Computed values

With GGA-PBE, we obtain for Sc3FeSi2 [Pnma] a net moment of 0.0 μB per atom.
Calculations on Cu3Au-type Ni<sub>3</sub>Pt with revPBE yield a net moment of 0.6 μB per atom. Experiment gives it a saturation moment per atom of 0.38 μB (Cu3Au type (L1_2), ordered, annealed, ordered; extrapolated to 0 K).
Calculations on RbGd2Ag3Te5 [Cmcm] with PBE+U yield a net moment of 0.0 μB per atom.
Calculations on O<sub>4</sub>RuTa [P2<sub>1</sub>/c] with vdW-DF-cx yield a net moment of 0.1 μB per atom.
With GGA-PBE, we obtain for C15 LuFe2 [Fd-3m] (spins alternating (001) planes) a net moment of 0.0 μB per atom. Experiment gives LuFe2 (C15, Fd-3m) a saturation moment per atom of 0.99 μB.
Calculations on CaCo<sub>2</sub>O<sub>8</sub>Si<sub>2</sub> [P1] with PBE+U yield a net moment of 0.6 μB per atom.
Calculations on Ba<sub>2</sub>O<sub>6</sub>RuZr [P4/mmm] with GGA-PBE yield a net moment of 0.2 μB per atom.
With revPBE, we obtain for CuLi<sub>4</sub>MnO<sub>4</sub> [P2/m] a net moment of 0.3 μB per atom.
Calculations on manganese chromite [F-43m] (ε<sub>biax</sub> = +2% in the (001) plane, all other strains zero) with PBEsol+U yield a net moment of 0.9 μB per atom. Experiment gives unstrained MnCr2O4 (phase not stated) a saturation moment per atom of 0.171 μB (4.2 K, measured at 10 kOe).
Calculations on MnNiPbRh [F-43m] with RPBE yield a net moment of 1.2 μB per atom.
With r2SCAN+rVV10, we obtain for MnS [P63/mmc] a net moment of 0.0 μB per atom.
With PBE+U, we obtain for Mg2EuPd9 [R-3m] a net moment of 0.6 μB per atom.